Calculated properties

compound  space group  method  remark  formation enthalpy [eV per atom]
Ru2FeAl  Fm-3m  DFT (LDA)  not the ground state  -0.25
Tl₄AsP₃S₈Se₈  C2, monoclinic  DFT (r2SCAN)  -  -0.20